1. NbNi12Sb3 (space group P4/mmm): DFT-r2SCAN 4d-projected electron count per Nb site in the occupied bands 4.3, centre of gravity of the occupied Nb 4d states with respect to the Fermi energy -3.76 eV, 3d-projected electron count per Ni site in the occupied bands 8.9, centre of gravity of the occupied Ni 3d states with respect to the Fermi energy -2.19 eV, 5s-projected electron count per Sb site in the occupied bands 1.6, centre of gravity of the occupied Sb 5s states with respect to the Fermi energy -11.12 eV